Ga_As defect close to the pseudomorphic In$_{0.5}$Ga$_{0.5}$As-on-InP(001) interface, 6.7 Å deep in In$_{0.5}$Ga$_{0.5}$As from interface 1, site coordinated by 2 Ga and 2 In by r2SCAN (remark: one site in one model; one charge is only metastable; the same calculation in HSE06 missed its lab check) → transition level above valence band of In0.5Ga0.5As (0/-1) 0.23 eV, transition level above valence band of In0.5Ga0.5As (-1/-2) 0.56 eV